HSE06 ΔSCF on r2SCAN+rVV10 geometries run on bare w-ZnO(10-10), surface Zn atom (bonded to 3 O, and to Br of the adsorbate; level with the adsorbate-free surface's top heavy atom; Zn-O 1.94 to 2.08 Å, Zn-adsorbate Br 2.43 Å) beside reacted HBr (split into Br (on Zn) and H (on O)), coverage = 0.75/nm2 (remark: its lab check passed, but had no case like this; its calibration, in a metal, may not carry over; other products may be lower) finished: Zn 2p3/2 binding energy (referenced to the vacuum level of the adsorbate-free surface, calibrated to one measured line) = 1027.06 eV